When tetragonal Pt2NiAl in P4/mmm is calculated with optPBE-vdW, the ΔE_f is -0.66 eV/atom.